Calculated properties

With TASK, we obtain for C_Si near the 4H-SiC(112̄0)/SiO₂ interface (within a-SiO₂, 2.1 Å beyond interface 2, first shell of 4 O) (remark: one site in one model; includes a wider rearrangement of the stack; involves a charge that breaks a bond of the interface's own; the same calculation in HSE06 missed its lab check) an effective Hubbard correlation energy U of the defect at charge 0 of -0.90 eV.
Calculations on N_O near the interface of the SiO₂-capped polar faces of GaN (2.0 Å into amorphous SiO₂ from interface 2 (N face, (0001̄), of GaN against SiO₂), site bonded to 1 Ga + 1 Si) with r2SCAN meta-GGA (remark: one site in one model; the same calculation in HSE06 missed its lab check) yield an effective Hubbard correlation energy U of the defect at charge +1 of 0.57 eV and an effective Hubbard correlation energy U of the defect at charge 0 of 0.79 eV.
With TASK, we obtain for aluminum vacancy near the Al₂O₃/Al₀.₂₅Ga₀.₇₅N(0001) interface (in Al₀.₂₅Ga₀.₇₅N, 3.4 Å from interface 1 (Al₀.₂₅Ga₀.₇₅N (0001), Ga face, against Al₂O₃), 4 N neighbours) (remark: one site in one model; the same calculation in HSE06 missed its lab check) an effective Hubbard correlation energy U of the defect at charge -1 of 0.49 eV and an effective Hubbard correlation energy U of the defect at charge -2 of 0.66 eV.
Calculations on a Ge vacancy near the SiO₂/Si₀.₅Ge₀.₅(001) interface (Si₀.₅Ge₀.₅ strained to Si) (z = 3.7 Å into Si₀.₅Ge₀.₅, with z = 0 at interface 1, site surrounded by 1 Ge and 3 Si nearest neighbours) with HISS (remark: one site in one model; the same calculation in HSE06 missed its lab check) yield an effective Hubbard correlation energy U of the defect at charge -1 of 0.28 eV.